Au4SrZn6 in P-6m2, V_Zn (q = 0) (11-fold site), 33-atom supercell; HSE06; density of states within about 0.4 eV of the Fermi energy 0.305 states/eV per atom
CaPtPb2O6 in Cmmm, neutral Pb vacancy, 30-atom cell; r2SCAN; density of states within about 0.4 eV of the Fermi energy 0.537 states/eV per atom
GeHf2NbSi2Zr3 in Amm2; HSE06; density of states within about 0.4 eV of the Fermi energy 0.282 states/eV per atom
As3Ca2Ni4P in C222, Sb_As (4-fold site), 1 out of 9; r²SCAN+SOC; density of states within about 0.4 eV of the Fermi energy 0.560 states/eV per atom
hexagonal NTa2 in P-31m; rMS-RPBEl; density of states within about 0.4 eV of the Fermi energy 0.368 states/eV per atom
IrLa8Pt5 in I-4, Pt_La (q = 0) (next to 3 Pt), 28-atom supercell; HISS; density of states within about 0.4 eV of the Fermi energy 0.556 states/eV per atom
In4PdSr in P2_1/m, La_Sr, 1 out of 4; HISS; density of states within about 0.4 eV of the Fermi energy 0.306 states/eV per atom
Pd2Pt9Ti in P4/mmm; r2SCAN; density of states within about 0.4 eV of the Fermi energy 1.077 states/eV per atom
CuIr4 in I4/m; rev-vdW-DF2; density of states within about 0.4 eV of the Fermi energy 0.940 states/eV per atom
MgO4Ti2 in R3m; LDA; density of states within about 0.4 eV of the Fermi energy 0.434 states/eV per atom
LaMg8Sb6 in R-3, Bi_Sb, 1 out of 12; r²SCAN+SOC; density of states within about 0.4 eV of the Fermi energy 0.224 states/eV per atom
CaLaIr in Pnma, neutral Ir vacancy, 24-atom cell; HSE06; density of states within about 0.4 eV of the Fermi energy 0.539 states/eV per atom